## Sb4As2SeS2 (C2/m)
DFT-PBEsol results
formation energy: -0.1 eV per atom